vacancy of Li at the 180° domain wall on (11-20) in R3c LiNbO3, Y wall, defect charged -1, at (0.25, 0.25, 0.25) of the rhombohedral cell of the unpolarized parent, 82 Å² of wall for each defect by r²SCAN on r²SCAN+rVV10 geometries (remark: not checked against measurements; uncorrected for its images' field, which can attract the wall) => binding energy to the wall (positive if they attract) 0.103 eV, size of its energy difference between the two domains 0.002 eV
clean AlN(10-10), N atom (in C2H6N; bonded to 2 C, and to Al of the surface) of the adsorbed product of the step SiMe3(NMe2) → SiMe3* + NMe2*, at a coverage of 1.08/nm² by HSE06 ΔSCF on r²SCAN+rVV10 geometries (remark: not checked against measurements; the product may have lower forms) => core-level N 1s binding-energy shift (relative to N bonded to 2 C and Si in gaseous SiMe3(NMe2)) -1.60 eV
the gas-phase reaction HfCl4 + Si(NH2)4 → Hf(NHSi(NH2)3)Cl3 + HCl, second reactant: a molecular model of an amino group; surface modeled: silicon nitride by ωB97X-D3(BJ) (remark: the new group bends back onto the metal, which a surface may not allow) => Hf-N distance (new bond in the first product) 2.04 Å, Hf-N Mayer bond order (new bond in the first product) 1.06, Hirshfeld charge on the Hf in the first product 0.63 e
P6₃mc phase of GaN with 1.39% of its gallium atoms replaced by tin (6.1×10²⁰ cm⁻³), without spin-orbit coupling, periodic arrangement of neutral dopant atoms, undoped bulk r2SCAN cell dimensions by r²SCAN (remark: not checked against measurements) => Fermi level above the conduction band edge 0.927 eV
two-atom system of uncharged Cl and Ir in free space, state: lowest found, energy reference: free atoms by scalar-relativistic Hartree-Fock (remark: not checked against measurements; lacks spin-orbit coupling, which matters here) => interaction energy (1.6 Å apart) 6.915 eV, interaction energy (1.8 Å apart) 1.312 eV, interaction energy (2 Å apart) -0.991 eV
pristine Ru(0001), reaction Ru(dmpd)2 → C14H21Ru* + H* (by C-H scission; Ru(dmpd)2 = bis(2,4-dimethylpentadienyl)ruthenium), lateral cell area: 1.01 nm² by r²SCAN+rVV10 (remark: crowded by its periodic images) => Bader charge of the reacting Ru atom at the transition state 0.11 e, Bader charge of the reacting C atom at the transition state -0.32 e, Bader charge of the reacting H atom at the transition state -0.06 e
a-HfO$_{2}$ slab with 6.7 surface OH per nm², reaction [C5H7O2]* + Ru(EtCp)2 → EtCp* + [C5H7O2]Ru(EtCp)* (Ru(EtCp)2 = bis(ethylcyclopentadienyl)ruthenium) at a full inhibitor layer of acetylacetone (enol) (bound by Hacac + OH* → C5H7O2* + H2O; 3.3 per nm²), A = 1.19 nm², P = 10 Pa by transition-state theory on rev-vdW-DF2//r²SCAN+rVV10 (remark: not checked against measurements; crowded by its periodic images; from a constrained structure, not a true saddle; one patch of a glass that a learned potential made; the final products' energy is unknown; with estimated vibrations) => log10 of the net rate per site in s⁻¹, ignoring competing reactions (150 °C) -47.7, log10 of the net rate per site in s⁻¹, ignoring competing reactions (250 °C) -39.0, log10 of the net rate per site in s⁻¹, ignoring competing reactions (350 °C) -33.0
amorphous phase of W$_{2}$N, generated by melt quenching by PBEsol (remark: a learned potential made the glass) => shortest distance from N to the nearest N 2.40 Å, shortest distance from N to the nearest W 1.89 Å, shortest distance from W to the nearest W 2.47 Å
gas-phase reaction Cu3Cl3 → 3 CuCl by RPBE//PBE0-D3(BJ) (remark: not checked against measurements) => dissociation enthalpy at 298 K 461.0 kJ/mol
F-covered Si(111), reaction H(g) + F* → HF(g) (abstraction by a radical) at a surface Si atom, 1.15 nm² cell by HSE06-D3(BJ)//r²SCAN+rVV10 (remark: not checked against measurements) => reaction energy (from the separated reactants to the separated products) -0.36 eV
BI(a) → B(a) + I(a) dissociation step on the Mo(110) facet by RPBE//rev-vdW-DF2 (remark: not checked against measurements) => reaction energy (each species adsorbed separately) -0.85 eV
α-quartz SiO2 in P3221, interstitial C, in its lowest form at each charge by DD-r²SCAN (remark: the supercell may bias an open shell's anisotropy; not checked against measurements) => lowest principal value of the elastic dipole (positive if it expands the crystal) (charge -1, Fermi level at the valence band top) -6.6 eV, middle principal value of the elastic dipole (positive if it expands the crystal) (charge -1, Fermi level at the valence band top) 2.9 eV, highest principal value of the elastic dipole (positive if it expands the crystal) (charge -1, Fermi level at the valence band top) 7.9 eV
cobalt diphosphide in P2$_{1}$/c by optB88-vdW//rev-vdW-DF2 (remark: not checked against measurements) => harmonic free energy of formation at 200 °C (from solid Co and black phosphorus) -0.507 eV/atom, harmonic free energy of formation at 300 °C (from solid Co and black phosphorus) -0.500 eV/atom, harmonic free energy of formation at 400 °C (from solid Co and black phosphorus) -0.492 eV/atom
gas-phase ion-pair process e⁻ + Rh(OAc)$_{2}$ → Rh(OAc)⁺ + OAc⁻ + e⁻ by PBE0-D3(BJ)//ωB97X-D3(BJ) (remark: not checked against measurements) => thermochemical threshold energy at 0 K 8.73 eV
amorphous In-Zn oxide (In:Zn = 2:1), In atom (bonded to 6 O; 2.19 Å from the defect) at an O vacancy (charge +2; the missing O was bonded to 3 In; nearest metals In at 2.2 Å, In at 2.4 Å, In at 2.6 Å, In at 3.2 Å and Zn at 3.3 Å) by HSE06 on r²SCAN geometries (remark: such values missed their lab check, which had only other elements; a learned potential made the glass) => quadrupole coupling C_Q of ¹¹⁵In -161 MHz
Pca2₁ Hf$_{0.5}$Zr$_{0.5}$O$_{2}$ with 3.12% Mg on cation sites, compensated by vacancies on 1.56% of O sites, (111) thin film, in-plane biaxial strain +3%, one Zr$_{16}$Hf$_{15}$MgO$_{63}$ quasirandom supercell, homogeneous ferroelectric switching along the polar/spacer layer-exchange path by PBEsol (remark: not checked against measurements; another path to the same state is lower) => switching barrier 52.1 meV per formula unit
one Cu atom on defective free-standing monolayer 1H-MoS$_{2}$ (a single V_S in the upper face) under 6% biaxial tension, adsorbed from below by r²SCAN+rVV10 (remark: this method missed its lab check) => height above the sheet's mid-plane -2.56 Å
clean monoclinic ZrO$_{2}$(-111) surface, C atom (in C2H3O2; bonded to 2 O and C) of reacted acetic acid (split into C2H3O2 (on Zr) and H (on O)), at a coverage of 0.75/nm² by HSE06 ΔSCF on r²SCAN+rVV10 geometries (remark: not checked against measurements; other products may be lower; less sure, as electrons probably drifted into a level that the hole pulls down) => core-level C 1s binding-energy shift (relative to C bonded to 2 O and C in gaseous AcOH) -1.26 eV
bare Ir(111) surface, Al atom (in AlCl2; bonded to 2 Cl, and to 3 Ir of the surface) of the adsorbed product of the step AlCl3 → AlCl2* + Cl*, at a coverage of 0.98/nm² by r²SCAN ΔSCF on r²SCAN+rVV10 geometries (remark: not checked against measurements; the product may have lower forms) => core-level Al 2p3/2 binding-energy shift (relative to Al bonded to 3 Cl in gaseous AlCl3, after adding the adsorbate-free surface's work function) -4.01 eV, initial-state part of the Al 2p3/2 shift (relative to Al bonded to 3 Cl in gaseous AlCl3, after adding the adsorbate-free surface's work function) -0.89 eV, final-state (screening) part of the Al 2p3/2 shift (relative to Al bonded to 3 Cl in gaseous AlCl3, after adding the adsorbate-free surface's work function) -3.12 eV
polar o-ZrO$_{2}$ with 6.25% of the cations replaced by Si, ε = -1% (biaxial), (111) film, Zr$_{30}$Si$_{2}$O$_{64}$ SQS supercell, uniform P reversal, oxygen moving across the cation planes via a Pbcm structure by HSE06 on r²SCAN+rVV10 geometries => computed band gap (at the transition state) 5.36 eV
EtCOOH adsorbed on bare monoclinic WO3(001), coverage 0.92 per nm², intact by ωB97M-V//r²SCAN+rVV10 => adsorption energy (negative if bound) -1.47 eV
2×1-reconstructed Si(001) with rebonded SB steps, otherwise Cl-terminated, reaction Cl* + H* → HCl(g) (recombinative desorption) at two neighbouring rebonded atoms at a step's foot (Ge-Cl and Ge-H), 4.73 nm² slab cell by transition-state theory on r²SCAN+rVV10 (remark: this method missed its lab check on barriers; a state with two lone dangling bonds may have a lower, spin-polarized form; the products lie above the transition state; the saddle may be that of another motion) => log10 of the rate constant of crossing the barrier in s⁻¹ (400 °C) -0.2, log10 of the rate constant of crossing the barrier in s⁻¹ (600 °C) 3.2, log10 of the rate constant of crossing the barrier in s⁻¹ (800 °C) 5.3, log10 of the rate constant of crossing the barrier in s⁻¹ (1000 °C) 6.7
the gas-phase dissociative electron attachment e⁻ + AlCl2(dmae) → AlCl(dmae) + Cl⁻, dmae: 2-dimethylaminoethoxo by r²SCAN-D4//ωB97X-D3(BJ) (remark: not checked against measurements) => thermochemical threshold energy at 0 K 1.74 eV
amorphous In-Ga-Zn oxide (In:Ga:Zn = 4:2:3), defect-free by LAK on r²SCAN geometries (remark: such values missed their lab check, which had only other elements; a learned potential made the glass) => mean size of the quadrupole coupling C_Q of ¹¹⁵In (mean over 6 quenched samples) 196 MHz, mean size of the quadrupole coupling C_Q of ¹¹⁵In (lowest of 6 quenched samples) 180 MHz, mean size of the quadrupole coupling C_Q of ¹¹⁵In (highest of 6 quenched samples) 207 MHz, scatter (1σ) of the mean size of the quadrupole coupling C_Q of ¹¹⁵In (over 6 quenched samples) 9 MHz